compound & system & functional & remark & Ta-C distance in the transition state (breaking bond) [Å] & C-H distance in the transition state (forming bond) [Å] & magnitude of the transition state's imaginary frequency (rigid slab) [cm-1] & net Bader charge on the adsorbate in the transition state [e] & zero-point correction to the forward barrier [eV] \\
\hline
step Ta(CH3)3Cl2* + H* → Ta(CH3)2Cl2* + CH4* on Al-terminated Al3Ta(110) at a pre-existing H coverage of 17.2 per nm² & supercell area of 1.4 nm² & rev-vdW-DF2 & the barrier may be too high, as the path starts above the reactants' lowest state; the surface itself rearranges; the layer rearranges into a higher form than its reference, and a lower one may exist; the search may have missed a lower arrangement of the layer; may include a further rebuilding of the surface & 2.31 & 1.43 & 1092 & -0.14 & -0.03 \\